Computed values

According to PET-MAD-S 1.6 (machine-learned potential), AlSbP2Cl2 (No. 10) has a volume per atom of 22.4 Å^3/atom.